AlMe3 adsorbed on bare Cu(100), adsorbed as the whole molecule, 0.99 per square nanometre
functional: r²SCAN+rVV10
surface deformation energy: 0.14 eV
E(adsorbate in adsorbed geometry) − E(relaxed free adsorbate): 1.04 eV
ΔE_int of the deformed adsorbate and slab: -2.58 eV
adsorption energy contribution from nonlocal vdW correlation: -0.49 eV

Sb(NMe2)3 adsorbed on hydroxylated α-Al2O3(0001), with 15.3 bridging OH per nm², adsorbed as the whole molecule, 0.73 per square nanometre
functional: r²SCAN+rVV10
surface deformation energy: 0.05 eV
E(adsorbate in adsorbed geometry) − E(relaxed free adsorbate): 0.21 eV
ΔE_int of the deformed adsorbate and slab: -1.11 eV
adsorption energy contribution from nonlocal vdW correlation: -0.56 eV